Computed values

| formula | space group | method | result |
|---|---|---|---|
| Ba5GeBi2 | Pnma | r²SCAN+rVV10 | elastic tensor component C44 20.9 GPa; elastic tensor component C55 13.7 GPa; elastic tensor component C66 20.4 GPa |
| Co3 Ni2 O8 | P-1, #2 | r²SCAN+U | elastic tensor component C24 -27.7 GPa; elastic tensor component C25 -6.0 GPa; elastic tensor component C26 -33.4 GPa; elastic tensor component C34 -47.7 GPa; elastic tensor component C35 -18.4 GPa; elastic tensor component C36 -6.8 GPa |